Calculated properties

compound  functional  remark  work of separation (W_sep) [J/m2]
the Σ59 (553)[1-10] symmetric tilt grain boundary in rock-salt TaC  DFT (PBEsol)  not checked against measurements  5.77
Σ83 [11-2](735) symmetric tilt GB in FCC Cu  RPBE  not checked against measurements  1.85